DFT results

a rearranged form of bare monoclinic ZrO2(001), after adsorbing 11.2 HCl per nm², 1.07 nm² cell
functional: r²SCAN+rVV10
remark: a rebuilt layer, which a real surface needn't reach; from a provisional projection
mean ICOHP of the intact Zr–O back bonds before modification, for surface Zr bonded to 1 Cl of the added atoms: -4.71 eV
bond-averaged ICOHP for intact back bonds from surface Zr with 1 added Cl to neighboring O, after modification: -4.12 eV